O4 Ru1 Ta1 (I4₁md, No. 109) / r2SCAN (remark: the magnetic order is undecided) / net moment: 0.17 μB per atom
Au3 Ga1 Mg2 (P3̄m1, No. 164) / r2SCAN / net moment: 0.00 μB per atom
CsClO4 (Pnma) / r2SCAN / net moment: 0.00 μB per atom
Ba4 Fe1 O8 Ta1 (Cmmm, No. 65) / r²SCAN+U / net moment: 0.00 μB per atom